Simulation summary

Crystal	Symmetry	Case	Method	Remark	Formation energy E_f [eV]
ordered Sc0.75In0.25N	No. 65	neutral Sc-site vacancy (site 2 of 3), 32-atom cell, from the pure elements	r2SCAN+D3(BJ)	doubtful: it includes the strain energy of another functional's geometry	10.16
TiCu3Zn4	P4/mmm	neutral Zn-on-Ti antisite, 32-atom cell, from the pure elements	SOGGA	doubtful: it includes the strain energy of another functional's geometry	0.65